Crystal & Symmetry & Case & Theory & Remark & Result & measured \\
\hline
trigonal germanium nitride & P31c & - & PBE+D3 & doubtful: it includes the strain energy of another functional's geometry & formation energy per atom -0.1 eV atom⁻¹ & Ge3N4 (phase not stated): formation enthalpy -15.1 kcal/mol (298 K) \\
trigonal InNaBr$_4$ & P3m1 & -1.5% [11$\bar{2}$0] uniaxial strain & SevenNet-l3i5+D3(BJ) (machine-learned potential) & - & elastic strain energy 0.425 meV/atom; uniaxial tensile stress (negative in compression) -0.329 GPa & - \\
tetragonal B$_2$NAs & P$\bar{4}$m2 & - & HSE06 & - & computed band gap 0.9 eV & - \\
rhombohedral AlBiO$_3$ & R3m & (0001)-plane biaxial strain: +1.5% & LDA & - & directionally averaged hole effective mass (harmonic mean) 1.387 m_e; elastic strain energy 6.361 meV/atom; average of the two in-plane principal stresses (tension taken as positive) 6.119 GPa & - \\
hexagonal AlB$_2$As$_3$ & P$\bar{6}$m2 & - & PBE+D3 & - & density of states within about 0.4 eV of the Fermi energy 0.262 states/eV per atom & - \\
1T-SnSe2 & P-3m1 & +3% biaxial strain in the (0001) plane & PBE+D3(BJ) & - & lowest optical phonon frequency at Γ (imaginary shown as negative) 129.1 1/cm & - \\
CuAu-ordered GaAs$_{0.5}$P$_{0.5}$ & - & - & LDA & - & mean atomic volume 21 Å³/atom & - \\
tetragonal ordered Ba$_{0.5}$Sr$_{0.5}$HfO$_3$ & P4/mmm & -1.2% [001] uniaxial strain & PBEsol & - & avg. transverse strain ε$_T$ 0.223 % & - \\
Sn$_2$TiS$_3$Se$_3$ & - & two-dimensional (2D) nanosheet & PBE & doubtful & valence band maximum below the vacuum level 6.1 eV & - \\
orthorhombic vanadium(III) oxychloride & Pmmn & under biaxial strain of +2.25% in the (001) plane, other dimensions fixed & rVV10 & without LO-TO splitting & highest phonon wavenumber at q = 0 (without LO–TO splitting) 520 1/cm & - \\
AgCuCr2O4 & C2/m & +4.5% shear strain between [100] and [010] & LDA & - & magnetic moment 0.8 μ_B/atom & - \\
cubic LaTh & Pm$\bar{3}$m & - & r2SCAN & - & computed band gap 0.0 eV & - \\